DFT results

formula, symmetry, theory, result
ordered CdSe0.75Te0.25, "P3m1, trigonal", HSE, calculated smallest direct gap 0.956 eV
Hg6S2Se5Zn, "R3m, rhombohedral", PBE0, calculated smallest direct gap 0.645 eV
rock-salt CaTe, Fm-3m, GW (G0W0 from PBE), calculated smallest direct gap 3.977 eV
ordered InTe0.5S2.5, "P1, triclinic", GW (G0W0 from HSE06), calculated band gap 3.22 eV